| Compound | Symmetry | Case | Method | Remark | Result |
|---|---|---|---|---|---|
| lanthanum palladium arsenide LaPd7As2 | I4/mmm | (100) face, 6.2 Å film | DFT-HSE06 | doubtful: it includes the strain energy of another functional's geometry | surface energy per unit area 1.01 J/m² |
| AlIn5As4Sb2 | P1 | Bi replacing Sb (next to 1 Al and 3 In), 1 in 4 | PET-OMat-S (machine-learned potential) | - | ΔE_sub 0.44 eV |
| tantalum niobium nitride TaNb2N3 | Imm2 | vanadium replacing Nb (site 2 of 2), 1 in 8 | DFT-HSE06 | - | electronic density of states near the Fermi level (within about 0.4 eV) 0.040 states/eV per atom |
| W3Mo2S5Se5 | Cm | sheet, 2 layers | HSE06+D3(BJ) | - | theoretical Eg^dir 1.979 eV; hole effective mass (harmonic mean over directions) 1.027 m0 |